Computed values

Within r²SCAN, zinc-blende GeSi (F-43m) (ordered model) is found to have an isotropic on-site force constant of Ge of 12.7 eV/Å².
Within r²SCAN, germanium on the beryllium site in bromellite (beryllium oxide) (neutral) is found to have a minimum principal value of the onsite force-constant tensor Φ_ii of the germanium atom of 16.5 eV/Å², an on-site force constant of Ge along the intermediate principal axis of 16.5 eV/Å² and an on-site IFC of Ge (stiffest axis) of 18.1 eV/Å².